Calculated properties

CdSnO₂ [P4mm]
functional: r²SCAN+rVV10
hole conductivity effective mass (directional harmonic mean): 0.726 m₀

Hf₂SnSiO₈ [I4̄m2]
functional: TASK
remark: doubtful
hole conductivity effective mass (directional harmonic mean): 1.600 m₀

ordered Sc₀.₇₅In₀.₂₅N [P4̄3m], -0.5% biaxial strain parallel to (111)
functional: rev-vdW-DF2
remark: doubtful
hole conductivity effective mass (directional harmonic mean): 3.551 m₀

ZnGeN₂ [R3̄m]
functional: LDA
hole conductivity effective mass (directional harmonic mean): 0.624 m₀

PbCd₅S₂Se₄ [Cm]
functional: PBEsol
remark: doubtful
hole conductivity effective mass (directional harmonic mean): 0.900 m₀

MgAlSe₂I [P2/m]
functional: PBE+D3(BJ)
hole conductivity effective mass (directional harmonic mean): 0.733 m₀

Pb₂SnTiO₆ [Fm3̄m], at p = 6 GPa
functional: PBEsol
hole conductivity effective mass (directional harmonic mean): 0.503 m₀

ScPb₂TaO₆ [Pmm2], uniaxially strained by +1% along [001]
functional: PBE
remark: doubtful
hole conductivity effective mass (directional harmonic mean): 0.616 m₀

Mg2Zn3O5 [I-4m2]
functional: PBEsol
remark: doubtful: the differences between the cells may be largely numerical noise or rounding
hole conductivity effective mass (directional harmonic mean): 0.888 m₀

Y₂InGaO₆ [P3̄m1]
functional: PBEsol
remark: doubtful
hole conductivity effective mass (directional harmonic mean): 3.972 m₀

In₃Ga₃S₂Se₄ [Cm], uniaxially strained by -1% along [100]
functional: r²SCAN+D3(BJ)
hole conductivity effective mass (directional harmonic mean): 0.320 m₀
total energy per atom referenced to zero strain: 0.290 meV/atom
uniaxial tensile stress (negative in compression): -0.260 GPa

HgZn₂S₃ [P6₃mc]
functional: PBE+D3
hole conductivity effective mass (directional harmonic mean): 0.384 m₀

InCu7O4 [C2/m], -0.5% uniaxial strain along [001]
functional: LDA
hole conductivity effective mass (directional harmonic mean): 1.432 m₀

MgZnPI [P3m1], at p = 8 GPa
functional: PBEsol
hole conductivity effective mass (directional harmonic mean): 0.580 m₀

ordered In₀.₂₅Ga₀.₇₅Se [P3m1]
functional: PBE+D3(BJ)
hole conductivity effective mass (directional harmonic mean): 0.186 m₀

ZnCdSSe [Pm]
functional: PBEsol
hole conductivity effective mass (directional harmonic mean): 0.231 m₀

ZrS₂ [P3̄m1]
functional: TASK
hole conductivity effective mass (directional harmonic mean): 0.699 m₀

LiZnN [P4̄3m]
functional: AM05
hole conductivity effective mass (directional harmonic mean): 0.425 m₀

ordered WS₁.₂₅Se₀.₇₅ [P3m1], -3% biaxial strain parallel to (0001)
functional: GFN1-xTB (tight binding)
remark: doubtful
hole conductivity effective mass (directional harmonic mean): 1.290 m₀

Y₂Zr₂O₇ [Fd3̄m], -2.4% biaxial strain parallel to (001)
functional: r²SCAN+rVV10
remark: doubtful
hole conductivity effective mass (directional harmonic mean): 0.842 m₀

RbLuS2 [R-3m]
functional: r2SCAN
hole conductivity effective mass (directional harmonic mean): 0.541 m₀

ordered HfS₁.₅Se₀.₅ [P3m1], at p = 4 GPa
functional: optB88-vdW
remark: doubtful: the gap is so narrow that the bands may be inverted
hole conductivity effective mass (directional harmonic mean): 0.385 m₀

LaTiNO₂ [Pmma], at p = 15 GPa
functional: LDA
hole conductivity effective mass (directional harmonic mean): 0.363 m₀

ordered Hf₀.₅Ti₀.₅O₂ [I4̄m2], +2.4% equibiaxial strain in (001), other strain components zero
functional: PBEsol
hole conductivity effective mass (directional harmonic mean): 2.452 m₀
total energy per atom referenced to zero strain: 19.62 meV/atom
average in-plane stress (tensile positive): 10.20 GPa

B₃N₂P [Imm2], uniaxially strained by +1.6% along [100]
functional: LDA
remark: doubtful
hole conductivity effective mass (directional harmonic mean): 0.354 m₀

SrMgBr4 [P4/mmm]
functional: RPBE
hole conductivity effective mass (directional harmonic mean): 0.904 m₀

cubic perovskite CsCdF3 [Pm-3m]
functional: PBE
remark: doubtful
hole conductivity effective mass (directional harmonic mean): 1.186 m₀

H₂Sb₂TiO₆ [P3̄m1]
functional: LDA+U
hole conductivity effective mass (directional harmonic mean): 2.319 m₀

K₂MgSnO₄ [F4̄3m]
functional: mBJ
remark: doubtful
hole conductivity effective mass (directional harmonic mean): 3.362 m₀

cubic LaAlO₃
functional: r2SCAN
remark: doubtful
hole conductivity effective mass (directional harmonic mean): 0.915 m₀

HfSiO₄ [C222₁]
functional: PBE
remark: doubtful
hole conductivity effective mass (directional harmonic mean): 2.886 m₀

TiSi₂O₆ [C222], at p = 4 GPa
functional: PBEsol
hole conductivity effective mass (directional harmonic mean): 2.027 m₀